First-principles data

## Hf-Cr-Ga compound HfCr$_{2}$Ga$_{4}$ in I4/mmm, no. 139
r²SCAN results
hafnium 5d density of states at the Fermi energy per eV per hafnium atom: 0.24
chromium 3d density of states at the Fermi energy per eV per chromium atom: 0.40
gallium 4s density of states at the Fermi energy per eV per gallium atom: 0.067
gallium 4p density of states at the Fermi energy per eV per gallium atom: 0.077

## In-Ga compound In$_{3}$Ga$_{2}$ in C2/c, no. 15
r²SCAN results
indium 5s density of states at the Fermi energy per eV per indium atom: 0.094
indium 5p density of states at the Fermi energy per eV per indium atom: 0.27
gallium 4s density of states at the Fermi energy per eV per gallium atom: 0.064
gallium 4p density of states at the Fermi energy per eV per gallium atom: 0.34

## Mg-Ag-Zn compound MgAg$_{2}$Zn$_{2}$ in C2/m, no. 12
r²SCAN results
silver 4d density of states at the Fermi energy per eV per silver atom: 0.030
zinc 3d density of states at the Fermi energy per eV per zinc atom: 0.004

## BaIn6 in Cmcm
r²SCAN results
barium 5d density of states at the Fermi energy per eV per barium atom: 0.28
indium 5s density of states at the Fermi energy per eV per indium atom: 0.040
indium 5p density of states at the Fermi energy per eV per indium atom: 0.18

## Y-Cu-Zn compound Y$_{3}$Cu$_{8}$Zn$_{3}$ in Immm, no. 71
r²SCAN results
yttrium 4d density of states at the Fermi energy per eV per yttrium atom: 0.95
copper 3d density of states at the Fermi energy per eV per copper atom: 0.084
zinc 3d density of states at the Fermi energy per eV per zinc atom: 0.009

## Ta-Ru-Ga compound Ta$_{2}$Ru$_{3}$Ga in P4/mmm, no. 123
r²SCAN results
tantalum 5d density of states at the Fermi energy per eV per tantalum atom: 0.81
ruthenium 4d density of states at the Fermi energy per eV per ruthenium atom: 0.57
gallium 4s density of states at the Fermi energy per eV per gallium atom: 0.058
gallium 4p density of states at the Fermi energy per eV per gallium atom: 0.047

## Co5RhTe12 in C2/m
r2SCAN+rVV10 results
cobalt 3d density of states at the Fermi energy per eV per cobalt atom: 0.56
rhodium 4d density of states at the Fermi energy per eV per rhodium atom: 0.26
tellurium 5s density of states at the Fermi energy per eV per tellurium atom: 0.010
tellurium 5p density of states at the Fermi energy per eV per tellurium atom: 0.38

## W5RuPt4 in P4/mmm
r²SCAN results
tungsten 5d density of states at the Fermi energy per eV per tungsten atom: 0.61
ruthenium 4d density of states at the Fermi energy per eV per ruthenium atom: 0.51
platinum 5d density of states at the Fermi energy per eV per platinum atom: 0.43

## LaYCo$_{2}$Sn$_{2}$C in Cm, no. 8
r²SCAN results
carbon 2p density of states at the Fermi energy per eV per carbon atom: 0.24

## Ta$_{2}$RuB$_{2}$ (tantalum ruthenium boride) in P4/mbm, no. 127
r²SCAN results
tantalum 5d density of states at the Fermi energy per eV per tantalum atom: 0.46
ruthenium 4d density of states at the Fermi energy per eV per ruthenium atom: 0.55
boron 2p density of states at the Fermi energy per eV per boron atom: 0.077

## La$_{4}$GaBiN (lanthanum gallium bismuth nitride) in Cmcm, no. 63
r2SCAN+rVV10 results
lanthanum 5d density of states at the Fermi energy per eV per lanthanum atom: 0.94
lanthanum 4f density of states at the Fermi energy per eV per lanthanum atom: 0.099
gallium 4s density of states at the Fermi energy per eV per gallium atom: 0.015
gallium 4p density of states at the Fermi energy per eV per gallium atom: 0.32
bismuth 6s density of states at the Fermi energy per eV per bismuth atom: 0.006
bismuth 6p density of states at the Fermi energy per eV per bismuth atom: 0.083

## Sr-Ca-Pt-Zn compound SrCaPt$_{2}$Zn$_{2}$ in P$\bar{3}$m1, no. 164
r²SCAN results
strontium 4d density of states at the Fermi energy per eV per strontium atom: 0.33
calcium 3d density of states at the Fermi energy per eV per calcium atom: 0.25
platinum 5d density of states at the Fermi energy per eV per platinum atom: 0.15
zinc 3d density of states at the Fermi energy per eV per zinc atom: 0.007

## Mn-Co-Ni compound MnCo$_{2}$Ni$_{5}$ in Fmm2, no. 42
r²SCAN results
manganese 3d density of states at the Fermi energy per eV per manganese atom: 0.26
cobalt 3d density of states at the Fermi energy per eV per cobalt atom: 0.92
nickel 3d density of states at the Fermi energy per eV per nickel atom: 0.61

## LaNi2As2 in P4/nmm
r²SCAN results
lanthanum 5d density of states at the Fermi energy per eV per lanthanum atom: 0.27
lanthanum 4f density of states at the Fermi energy per eV per lanthanum atom: 0.067
nickel 3d density of states at the Fermi energy per eV per nickel atom: 0.49
arsenic 4s density of states at the Fermi energy per eV per arsenic atom: 0.020
arsenic 4p density of states at the Fermi energy per eV per arsenic atom: 0.23

## Zr-Rh-Ag compound ZrRh$_{2}$Ag in P4/mmm, no. 123
r²SCAN results
zirconium 4d density of states at the Fermi energy per eV per zirconium atom: 0.38
rhodium 4d density of states at the Fermi energy per eV per rhodium atom: 1.07
silver 4d density of states at the Fermi energy per eV per silver atom: 0.22

## Mg-Ni-Cu compound Mg$_{2}$NiCu in P4/mmm, no. 123
r²SCAN results
nickel 3d density of states at the Fermi energy per eV per nickel atom: 0.47
copper 3d density of states at the Fermi energy per eV per copper atom: 0.063

## La$_{2}$AgAl$_{4}$Ge$_{3}$ (lanthanum silver aluminum germanide) in P$\bar{4}$m2, no. 115
r²SCAN results
lanthanum 5d density of states at the Fermi energy per eV per lanthanum atom: 0.63
lanthanum 4f density of states at the Fermi energy per eV per lanthanum atom: 0.15
silver 4d density of states at the Fermi energy per eV per silver atom: 0.056
aluminum 3p density of states at the Fermi energy per eV per aluminum atom: 0.22
germanium 4s density of states at the Fermi energy per eV per germanium atom: 0.084
germanium 4p density of states at the Fermi energy per eV per germanium atom: 0.15

## La-Rh-Cu-Ga compound La$_{2}$Rh$_{4}$CuGa$_{3}$ in P$\bar{4}$m2, no. 115
r²SCAN results
lanthanum 5d density of states at the Fermi energy per eV per lanthanum atom: 0.52
lanthanum 4f density of states at the Fermi energy per eV per lanthanum atom: 0.063
rhodium 4d density of states at the Fermi energy per eV per rhodium atom: 0.34
copper 3d density of states at the Fermi energy per eV per copper atom: 0.11
gallium 4s density of states at the Fermi energy per eV per gallium atom: 0.058
gallium 4p density of states at the Fermi energy per eV per gallium atom: 0.47

## Mg-Co-Ag compound Mg$_{8}$CoAg$_{2}$ in Immm, no. 71
r²SCAN results
cobalt 3d density of states at the Fermi energy per eV per cobalt atom: 0.78
silver 4d density of states at the Fermi energy per eV per silver atom: 0.019

## Ca2CuSn3 in Pmm2
r²SCAN results
calcium 3d density of states at the Fermi energy per eV per calcium atom: 0.29
copper 3d density of states at the Fermi energy per eV per copper atom: 0.067
tin 5s density of states at the Fermi energy per eV per tin atom: 0.025
tin 5p density of states at the Fermi energy per eV per tin atom: 0.28

## Y-Rh-Pd compound Y$_{3}$RhPd in P$\bar{1}$, no. 2
r²SCAN results
yttrium 4d density of states at the Fermi energy per eV per yttrium atom: 0.84
rhodium 4d density of states at the Fermi energy per eV per rhodium atom: 0.22
palladium 4d density of states at the Fermi energy per eV per palladium atom: 0.11

## Sc-Os-Ga compound Sc$_{4}$OsGa$_{3}$ in P4/mmm, no. 123
r²SCAN results
scandium 3d density of states at the Fermi energy per eV per scandium atom: 0.46
osmium 5d density of states at the Fermi energy per eV per osmium atom: 0.094
gallium 4s density of states at the Fermi energy per eV per gallium atom: 0.032
gallium 4p density of states at the Fermi energy per eV per gallium atom: 0.17

## Co$_{8}$IrS$_{8}$ (cobalt iridium sulfide) in Fm$\bar{3}$m, no. 225
r²SCAN results
cobalt 3d density of states at the Fermi energy per eV per cobalt atom: 0.46
iridium 5d density of states at the Fermi energy per eV per iridium atom: 0.038
sulfur 3p density of states at the Fermi energy per eV per sulfur atom: 0.096

## La-Ag-In compound La$_{2}$Ag$_{15}$In$_{2}$ in R$\bar{3}$m, no. 166
r²SCAN results
lanthanum 5d density of states at the Fermi energy per eV per lanthanum atom: 1.71
lanthanum 4f density of states at the Fermi energy per eV per lanthanum atom: 0.10
silver 4d density of states at the Fermi energy per eV per silver atom: 0.069
indium 5s density of states at the Fermi energy per eV per indium atom: 0.042
indium 5p density of states at the Fermi energy per eV per indium atom: 0.80

## Y$_{6}$C$_{2}$TeSe$_{3}$ in C2/m, no. 12
r²SCAN results
yttrium 4d density of states at the Fermi energy per eV per yttrium atom: 0.63
carbon 2p density of states at the Fermi energy per eV per carbon atom: 0.062
tellurium 5s density of states at the Fermi energy per eV per tellurium atom: 0.006
tellurium 5p density of states at the Fermi energy per eV per tellurium atom: 0.083
selenium 4p density of states at the Fermi energy per eV per selenium atom: 0.055

## La$_{4}$AsTe$_{2}$Se in P2/m, no. 10
r2SCAN+rVV10 results
lanthanum 5d density of states at the Fermi energy per eV per lanthanum atom: 0.69
lanthanum 4f density of states at the Fermi energy per eV per lanthanum atom: 0.14
arsenic 4s density of states at the Fermi energy per eV per arsenic atom: 0.003
arsenic 4p density of states at the Fermi energy per eV per arsenic atom: 0.057
tellurium 5s density of states at the Fermi energy per eV per tellurium atom: 0.002
tellurium 5p density of states at the Fermi energy per eV per tellurium atom: 0.069

## Cu-Ag compound Cu$_{3}$Ag in C2/c, no. 15
r²SCAN results
copper 3d density of states at the Fermi energy per eV per copper atom: 0.094
silver 4d density of states at the Fermi energy per eV per silver atom: 0.050

## V$_{6}$SnSi (vanadium tin silicide) in Pm$\bar{3}$, no. 200
r²SCAN results
vanadium 3d density of states at the Fermi energy per eV per vanadium atom: 1.23
tin 5s density of states at the Fermi energy per eV per tin atom: 0.015
tin 5p density of states at the Fermi energy per eV per tin atom: 0.21
silicon 3p density of states at the Fermi energy per eV per silicon atom: 0.16

## WFe14Ge in Cmmm
r²SCAN results
tungsten 5d density of states at the Fermi energy per eV per tungsten atom: 0.74
iron 3d density of states at the Fermi energy per eV per iron atom: 0.53
germanium 4s density of states at the Fermi energy per eV per germanium atom: 0.061
germanium 4p density of states at the Fermi energy per eV per germanium atom: 0.15

## Sc$_{5}$As$_{4}$P in I4/m, no. 87
r²SCAN results
scandium 3d density of states at the Fermi energy per eV per scandium atom: 0.13
arsenic 4s density of states at the Fermi energy per eV per arsenic atom: 0.00
arsenic 4p density of states at the Fermi energy per eV per arsenic atom: 0.077
phosphorus 3p density of states at the Fermi energy per eV per phosphorus atom: 0.063

## YbCa3Sb3 in Cc, No. 9
r2SCAN+rVV10 results
calcium 3d density of states at the Fermi energy per eV per calcium atom: 0.16
ytterbium 5d density of states at the Fermi energy per eV per ytterbium atom: 0.16
ytterbium 4f density of states at the Fermi energy per eV per ytterbium atom: 2.91
antimony 5s density of states at the Fermi energy per eV per antimony atom: 0.006
antimony 5p density of states at the Fermi energy per eV per antimony atom: 0.55

## BaMnCoAs2 in I-4m2
r²SCAN results
barium 5d density of states at the Fermi energy per eV per barium atom: 0.049
manganese 3d density of states at the Fermi energy per eV per manganese atom: 0.11
cobalt 3d density of states at the Fermi energy per eV per cobalt atom: 0.24
arsenic 4s density of states at the Fermi energy per eV per arsenic atom: 0.004
arsenic 4p density of states at the Fermi energy per eV per arsenic atom: 0.12